Computed values

GGA-PBEsol gives Ga2AlSb3 (Imm2) a calculated direct band gap of 0.446 eV.
GGA-PBEsol gives GeSi$_2$O$_6$ (C2) (-1.5% uniaxial strain along [001]) a calculated direct band gap of 4.730 eV.
HSE06 gives Sc$_6$AlN$_7$ (C2/m) a calculated direct band gap of 1.778 eV.
GFN1-xTB (tight binding) gives MgAg$_6$Cl$_8$ (Fm-3m) (+1.6% biaxial strain in the (110) plane, other dimensions held) a calculated direct band gap of 1.980 eV.
PW91 predicts that K2AgAsI6 (Fm-3m) (at 2 GPa) (remark: doubtful: the gap is so narrow that the bands may be crossed or inverted) has a calculated direct band gap of 1.082 eV.
GW (G0W0@PBE) predicts that GaAlN2 (P3m1) (+1% biaxial strain in the (0001) plane) has a calculated direct band gap of 4.219 eV.
PBE0@PBE gives YAlSe3 (R32) a calculated direct band gap of 2.801 eV.
GGA-PBEsol gives Ce$_2$SnPbO$_6$ (R3) (+3% biaxial strain in the (0001) plane) a calculated direct band gap of 1.380 eV.